Simulation summary

## hydroxylated (010) surface of β-Ga<sub>2</sub>O<sub>3</sub> with terminal and bridging OH densities of 5.8 and 5.8 nm⁻², respectively, reaction O-H* + O-Ga(NMe2)2* → (O)2Ga(NMe2)* + HNMe2 (later ligand exchange; following O-H* + Ga(NMe2)3 → O-Ga(NMe2)2* + HNMe2; the grafted Ga is bonded to one O and one OH of the surface), 1.37 nm² cell
transition-state theory on HSE06-D3(BJ)//r²SCAN+rVV10 results
remark: r2SCAN+rVV10 missed its lab check on barriers; other bonds change too; the products lie above the transition state
log10 k<sub>int</sub> (k<sub>int</sub> in s⁻¹, from an intermediate) at 100 °C: 6.7
log10 k<sub>int</sub> (k<sub>int</sub> in s⁻¹, from an intermediate) at 200 °C: 8.0
log10 k<sub>int</sub> (k<sub>int</sub> in s⁻¹, from an intermediate) at 300 °C: 8.9
log10 k<sub>int</sub> (k<sub>int</sub> in s⁻¹, from an intermediate) at 400 °C: 9.5

## HfZrO4 (space group Pc), Al on Zr's site next to W on Hf's site, polar orthorhombic phase, Hf and Zr in alternate (001) planes, charge -3, spin 1, about C1 symmetry, nucleus: Zr with 7 O at 2.06 to 2.45 Å and 1 W at 2.77 Å, 2.77 Å from the atom with the most spin
HSE06 results
Voronoi spin population of the atom: -0.093 electrons
s-orbital spin population in the atom's PAW sphere: -0.012 electrons
net p-electron spin within the atom's projector augmented-wave sphere: -0.001 electrons
d-orbital spin population in the atom's PAW sphere: -0.070 electrons
atomic f spin population ρ<sub>f</sub> (PAW sphere): 0.001 electrons

## Mo2C (space group Pbcn), interstitial Li
RPBE on r²SCAN geometries results
remark: not checked against measurements
solution energy of Li relative to bulk Li: 2.97 eV

## aqueous reaction of HF<sub>2</sub>⁻ and NH<sub>4</sub>⁺ with Si(NH<sub>2</sub>)(OH)<sub>2</sub>-N(SiH<sub>3</sub>)<sub>2</sub> (a model cluster for Si3N4) that breaks the Si–N bond, 3 further explicit waters, etchant at 1 mol/L, its parts already together, associative path
LC-ωPBE-D3(BJ)/SMD//B3LYP-D4 results
remark: this method missed its lab check
Gibbs energy ΔG at 25 °C of the third intermediate (an adduct) referenced to infinitely separated reactants: -6.5 kJ/mol
ΔG‡ of TS4 (Si–N bond scission) measured from the separated reactants at 25 °C: 2.7 kJ/mol
relative Gibbs energy of the post-reaction complex (25 °C, separated reactants as zero): -40.8 kJ/mol

## alpha-alumina, technetium atom occupying an aluminum lattice site, charge +3, spin 1/2, about C1 symmetry, nucleus: Al with 6 O at 1.84 to 1.95 Å, 3.35 Å from the atom with the most spin
PBEsol on HSE06 geometries results
Voronoi spin population of the atom: 0.005 electrons

## amorphous In-Ga oxide (In:Ga = 2:1), O atom (bonded to 3 Ga; 3.58 Å from the defect) at interstitial H (charge -1; as a hydroxyl; nearest metals Ga at 2.3 Å, In at 2.4 Å, In at 2.5 Å, In at 2.7 Å and In at 2.8 Å)
HSE06 on r²SCAN geometries results
remark: such values missed their lab check; a learned potential made the glass; it may ionize in a larger cell; metals trap two of the electrons, and in HSE06 such forms are almost never as stable as charge +1
nuclear quadrupole coupling constant C_Q of ¹⁷O: 6.15 MHz

## alpha-quartz SiO2 (space group P3221), Hf on Si's site next to interstitial Cu, in its lowest form at each charge
HSE06 results
remark: not checked against measurements
lowest of the three principal elastic dipole components, charge +1, Fermi level pinned to the VBM (positive = lattice dilation): 1.1 eV
intermediate principal value of the elastic dipole tensor (positive = expansive) for charge state +1, Fermi level at the VBM: 4.0 eV
P<sub>max</sub>(q = +1, E<sub>F</sub> = E<sub>VBM</sub>), largest eigenvalue of the elastic dipole tensor (positive = expansion): 11.3 eV

## reaction Ir(cod)(Cp)* → Ir(cod)* + (Cp)* on Ir(211) precovered with 7.7 O per nm², 1.82 nm² cell, cod: 1,5-cyclooctadiene
rev-vdW-DF2 results
remark: this method missed its lab check on clean surfaces' barriers; any barrier to entering the layer is left out; DFT didn't follow the whole path
transition-state level on the energy profile, with the gas-phase reactant as zero: -1.01 eV

## amorphous ternary oxide containing gallium and zinc in a mole ratio of 2 to 1, O atom (bonded to 1 Ga and 2 Zn at 1.84 to 1.99 Å), defect-free, quenched sample 5
LAK on r²SCAN geometries results
remark: such values missed their lab check; a learned potential made the glass
nuclear quadrupole coupling constant C_Q of ¹⁷O: 5.07 MHz

## P_Ru in a-Ru<sub>50</sub>Ti<sub>50</sub>, mean over sites
PBEsol on r²SCAN geometries results
remark: not checked against measurements; a learned potential made the glass
substitution energy with bulk P and bulk Ru as reference states: -1.57 eV

## HCOOH adsorbate on the clean (111) surface of nickel, coverage 1.20 per nm², intact
r²SCAN+rVV10 results
remark: this method missed its lab check
E<sub>slab</sub>+ads − E<sub>slab</sub> − E<sub>ads</sub>,free: -0.83 eV

## porous organosilicate glass (SiCOH) with two methyl groups to three Si (modelled as Si27C18O45H54), reaction Si-CH3 + CH3OH → Si-OCH3 + CH4 of one molecule with one Si-CH3 bond, at one 1.84 Å bond picked as typical, with the attacked Si bonded to 3 O and 1 C, and the leaving C to 3 H and 1 Si at angles of 109°, 111° and 112° to the bond, with the molecule beside it, before it reacts
r²SCAN+rVV10 results
remark: the glass is a bond-switching model
r(Si_attacked–C_leaving): 1.84 Å
Si–O distance (attacked atom to the molecule's O): 3.57 Å
distance of the transferred hydrogen atom from the molecule's oxygen atom: 0.97 Å
d(C_leaving–H_transferred): 3.27 Å

## SiH<sub>3</sub>SiHSiH<sub>3</sub> on Si-terminated tetragonal MoSi<sub>2</sub>(112) with 6.5 preadsorbed Br atoms per nm², 1.24 nm² cell
r²SCAN+rVV10//rev-vdW-DF2 results
remark: the same calculation in rev-vdW-DF2 missed its lab check on clean surfaces; the surface itself rearranges; the layer rearranges into a higher form than its reference, and a lower one may exist; the layer has a lower arrangement that the search missed
formation energy relative to SiH<sub>4</sub>(g) and H<sub>2</sub>(g): -0.15 eV
ΔΔE_ads vs. clean surface (positive = weaker binding): 0.94 eV

## wurtzite gallium nitride (space group #186), indium–boron complex (In<sub>Ga</sub>–B<sub>Ga</sub>), charge +1, spin 1/2, about C1 symmetry
HSE06 results
total spin population on the B atoms: 0.00 electrons
total spin population on the Ga atoms: -0.01 electrons
total spin population on the In atoms: 0.00 electrons
total spin population on the N atoms: 1.01 electrons

## gas-phase ion-pair formation e⁻ + SbMe2(NEtMe) → SbMe(NEtMe)⁺ + CH3⁻ + e⁻
PBE0-D3(BJ)//ωB97X-D3(BJ) results
remark: not checked against measurements
thermodynamic threshold energy at 0 K: 8.74 eV

## AlP (F-43m) at a substitutional Te doping level of 3.8×10²⁰ cm⁻³ (P-site dopant fraction x = 1.56%), periodic array of neutral dopants, at the undoped r2SCAN lattice, no spin-orbit coupling
TASK on r²SCAN geometries results
remark: the same calculation in HSE06 missed its lab check
ε<sub>F</sub> − ε<sub>v</sub>: 2.683 eV
electron Drude effective mass: 0.367 m0
bare plasma energy: 1.19 eV

## product complex of the gas-phase protolysis Ru(acac)3 + HI → Ru(acac)2I + Hacac, doublet; Hacac: acetylacetone (enol), acac: acetylacetonate
PBE0-D3(BJ)//ωB97X-D3(BJ) results
remark: not checked against measurements
enthalpy minus the summed enthalpies of the isolated reactants, all at 298 K: -61.8 kJ/mol

## aqueous cleavage of the Si-Ge bond of SiH2-Ge on an edge of a ten-atom cage cut from silicon and capped with H, as on a (100) face, with Si elsewhere (a cluster model of SiGe) by F⁻, 3 further explicit waters, etchant at 1 mol/L, associative path
r²SCAN-D4/SMD//B3LYP-D4 results
remark: this method missed its lab check; ωB97M-V's barriers for Ge and SiGe are far above those from measured etch rates
Gibbs energy of activation at 25 °C taken as the largest increase from the reactants or any preceding minimum: 77.6 kJ/mol
lg(k/s⁻¹) per bond from Eyring theory at 25 °C and c(etchant) = 1 mol/L: -0.8

## gas-phase insertion pathway from HfF<sub>4</sub> + SiF<sub>2</sub> to Hf(SiF<sub>3</sub>)F<sub>3</sub>
ωB97X-D3(BJ) results
Hf–F interatomic distance for the bond that reacts in the first reactant: 1.90 Å
Mayer bond order of the reacting Hf-F bond in the first reactant: 0.98
net charge on the Hf atom in reactant 1 by Hirshfeld partitioning: 1.07 e

## bare SnO<sub>2</sub> rutile (110) surface, surface Sn atom (bonded to 5 O, and to F of the adsorbate; 1.5 Å below the adsorbate-free surface's top heavy atom) beside reacted MoF6 (split into F5Mo (on O and Sn) and F (on Sn)), coverage 0.78 per nm²
PBEsol ΔSCF on r²SCAN+rVV10 geometries results
remark: its lab check passed, but had no case like this; other products may be lower; less sure, as electrons probably drifted into a level that the hole pulls down
Sn 3d5/2 CLS relative to the substrate component: 0.61 eV

## monoclinic hafnium oxide, fluorine–barium complex (F<sub>i</sub>–Ba<sub>Hf</sub>), charge 0, spin 1/2, about C1 symmetry, nucleus: Hf with 7 O at 2.05 to 2.26 Å, 2.23 Å from the atom with the most spin
r²SCAN on HSE06 geometries results
remark: a lower, rearranged state exists
Voronoi spin population of the atom: -0.008 electrons

## GaF<sub>3</sub>(01-12) surface with one added formula unit of GaF<sub>3</sub>, ligand transfer F* + Hacac → acac* + HF, which hands acac to the added Ga atom (originally bonded to 6 F), 2.01 nm² cell
r²SCAN+rVV10 results
zero-point energy correction to the activation barrier, relative to the adsorbed state: -0.14 eV
ZPE correction to the transition-state energy (vs. separated reactants): -0.10 eV
ZPE contribution to the adsorption energy of the unreacted adsorbed state: 0.04 eV

## elementary step Mo(NH<sub>2</sub>)(PF<sub>3</sub>)<sub>5</sub>* → Mo(PF<sub>3</sub>)<sub>5</sub>* + NH<sub>2</sub>* on the Mo/N termination of β-Mo<sub>2</sub>N(001)
harmonic transition-state theory on rev-vdW-DF2 results
remark: this method missed its lab check on barriers; further bonds break past the saddle
log₁₀ of the forward rate constant k<sub>f</sub> (s⁻¹) at 200 °C: 7.2
log₁₀ of the forward rate constant k<sub>f</sub> (s⁻¹) at 300 °C: 8.2
log₁₀ of the forward rate constant k<sub>f</sub> (s⁻¹) at 400 °C: 8.8
log10 of the reverse rate constant in s⁻¹ at 300 °C, per site at unit coverages: -2.3

## diffusion of the substitutional Zr–Al-vacancy pair along the Σ3 (111)[1-10] STGB of CsCl-type IrAl
RPBE results
remark: not checked against measurements
activation energy for migration along [1-10]: 1.85 eV
activation energy for migration along [11-2]: 1.85 eV
lowest-direction migration energy relative to bulk: -1.17 eV
migration barrier in the easiest direction minus the bulk's, plus the segregation energy: -1.64 eV

## amorphous In-Ga-Zn oxide (In:Ga:Zn = 1:3:6), Zn atom (bonded to 4 O; 2.91 Å from the defect) at an O vacancy holding one H (charge +1; as H on metal; the missing O was bonded to 1 Ga and 3 Zn; nearest metals Zn at 1.8 Å, Zn at 1.8 Å, Zn at 2.7 Å, Zn at 2.9 Å and Ga at 2.9 Å)
r2SCAN results
remark: such values missed their lab check; a learned potential made the glass; includes a lasting rearrangement of the glass; the sign means little, as η is near 1
⁶⁷Zn NQCC (C_Q): -12.0 MHz
electric field gradient asymmetry parameter: 0.90

## gaseous Co(NMe2)2, name: bis(dimethylamido)cobalt
binary-encounter-Bethe (BEB) theory on G0W0 levels//ωB97X-D3(BJ) results
remark: not checked against measurements
k<sub>iz</sub> (Maxwellian, T<sub>e</sub> = 2 eV): 1e-15 m³/s
k<sub>iz</sub> (Maxwellian, T<sub>e</sub> = 3 eV): 6.2e-15 m³/s
k<sub>iz</sub> (Maxwellian, T<sub>e</sub> = 5 eV): 3.3e-14 m³/s
k<sub>iz</sub> (Maxwellian, T<sub>e</sub> = 10 eV): 1.6e-13 m³/s

## single adatom of Cu on the W(110) substrate capped with one pseudomorphic Ru layer
transition-state theory on r²SCAN+rVV10 with PBEsol's prefactor results
remark: not checked against measurements; the search for paths was incomplete; a lower route may have been missed; the slab's magnetism may be an artefact; the clean slab's structure differs between functionals; the added element's arrangement is assumed; the prefactor is assumed, and may be tenfold off
Γ<sub>ex</sub> per path for adatom exchange with a surface atom at 25 °C: 8.9e-05 s⁻¹
Γ<sub>ex</sub> per path for adatom exchange with a surface atom at 100 °C: 0.20 s⁻¹
Γ<sub>ex</sub> per path for adatom exchange with a surface atom at 250 °C: 1300 s⁻¹
Γ<sub>ex</sub> per path for adatom exchange with a surface atom at 400 °C: 170000 s⁻¹

## amorphous In-Ga-Zn-O (In:Ga:Zn = 2:3:1), Zn atom (bonded to 5 O; 3.80 Å from the defect) at an O vacancy holding two H (charge 0; as two H on metals; the missing O was bonded to 1 In and 2 Ga; nearest metals Ga at 2.0 Å, In at 2.1 Å, Ga at 2.5 Å, In at 3.0 Å and Ga at 3.4 Å)
r2SCAN results
remark: such values missed their lab check; a learned potential made the glass
⁶⁷Zn NQCC (C_Q): 18.9 MHz
electric field gradient asymmetry parameter: 0.32

## AlCl3 + PH3 → Al(PH2)Cl2 + HCl (gas-phase protonolysis)
transition-state theory with Eckart tunneling on PW6B95-D3(BJ)//ωB97X-D3(BJ) results
remark: the same calculation in ωB97M-V missed its lab check on rates
log10(k<sub>∞</sub>/cm³ molecule⁻¹ s⁻¹) at 100 °C: -25.3
log10(k<sub>∞</sub>/cm³ molecule⁻¹ s⁻¹) at 200 °C: -22.7
log10(k<sub>∞</sub>/cm³ molecule⁻¹ s⁻¹) at 300 °C: -20.9
log10(k<sub>∞</sub>/cm³ molecule⁻¹ s⁻¹) at 400 °C: -19.7

## P on a Si site at the Si-terminated NiSi<sub>2</sub>(111)/N-terminated TiN(111) coincidence interface, most stable site, one solute atom per 0.88 nm², matched at 7:12 surface cells, rotated by 10.9°, TiN strained by -2.8% and -2.8%
r2SCAN results
remark: an idealized interface, with no sites tried inside the TiN
r<sub>min</sub>(P–Ni) measured from the solute: 2.18 Å
r<sub>min</sub>(P–Si) measured from the solute: 2.30 Å
r<sub>min</sub>(P–N) measured from the solute: 2.99 Å
net atomic charge of the P solute (Bader): -0.68 e
P solute Voronoi volume: 13.4 Å³

## gaseous InMe(NHtBu), name: (tert-butylamido)(methyl)indium
G0W0@ωB97X-D3(BJ)//ωB97X-D3(BJ) results
remark: not checked against measurements
binding energy of occupied level 19, counted from the highest, with levels of like energy grouped: 24.0 eV
binding energy of occupied level 20, counted from the highest, with levels of like energy grouped: 24.2 eV
binding energy of occupied level 21, counted from the highest, with levels of like energy grouped: 26.8 eV

## wurtzite AlN (space group P63mc), Ag on Al's site, charge -1, spin 1/2, about C3v symmetry
HSE06 results
total spin population on the Ag atoms: 0.32 electrons
total spin population on the Al atoms: 0.01 electrons
total spin population on the N atoms: 0.67 electrons